K4BN2Cl [Pmm2]
functional: r²SCAN
volume: 24.1 Å^3/atom

FeV(BO3)2 [P21/c]
functional: r2SCAN+U
volume: 9.0 Å^3/atom

WOSe [P3m1]
functional: r2SCAN+rVV10
volume: 16.4 Å^3/atom

Co2Au2Se5 [Pm]
functional: r2SCAN+rVV10
volume: 18.9 Å^3/atom